trigonal Ba5Cr5O14(0001) surface in P-3m1, no. 164, BaO (out of BaO2) termination above Cr / r2SCAN / workfunction 1.83 eV
tetragonal Ru4Al3B2(100) surface in P4/mmm, no. 123, half a layer of Ru2Al termination above Al / r2SCAN / workfunction 4.58 eV
triclinic Na2Ni(SeO4)2·2H2O(01-1) surface in P-1, no. 2, Na termination above H, from the bulk band edges / HSE06 / electron affinity χ 1.91 eV
rhombohedral SrPb2P2 in R-3m, no. 166 / r2SCAN+rVV10 / E_exf 25.7 meV/Å² / E_exf 78 meV per atom / monolayer IP 4.11 eV / monolayer electron affinity 2.68 eV
delafossite YCuO2 in R-3m, O vacancy / r2SCAN with HSE06 band edges (remark: further charges may be stable) / luminescence band width at room temperature for capture of an electron by the defect with charge +1 0.49 eV
tetragonal Zr4In2N in I41/amd, no. 141, neutral nitrogen monovacancy, N-rich limit / r2SCAN / ΔEf without atomic relaxation 4.33 eV / change in net magnetic moment 0.0 Bohr magnetons
rhombohedral PtO2N2 in R-3m, no. 166, nitrogen monovacancy / r2SCAN+rVV10 with HSE06 band edges / E_ZPL (hole capture, initial charge -1) 2.28 eV / Franck-Condon shift dFC for capture of a hole by a center of charge -1 0.28 eV / ⟨ħω⟩ (h⁺ capture, initial q = -1) 64 meV / lower bound on the Huang–Rhys factor S for hole capture in charge state -1 4.4 / classical energy barrier for hole capture by multiphonon emission at charge -1 3.57 eV / peak emission energy Eem for hole capture at charge -1 (if radiative) 2.00 eV
4H-SiC in P63mc, As on Si's site next to a vacancy of Si / HSE06 (remark: As_Si–v_Si can rearrange into a lower defect; v_Si can rearrange into a lower defect) / association energy (positive = bound) for (As_Si–V_Si)[-1] from As_Si[+1] + V_Si[-2] 1.08 eV / association energy (positive = bound) for (As_Si–V_Si)[-2] from As_Si[+1] + V_Si[-3] 1.46 eV